Calculated properties

At the r²SCAN level, VNi3 (100) (Pmmn, no. 59) (slab thickness = 4.0 Å) shows an electron work function of 5.08 eV.
According to HSE12s, a (10-10)-oriented film of Ca2Au6Sb (ca. 11 Å thick, in the ordered crystal's own setting) has an electron work function of 3.73 eV.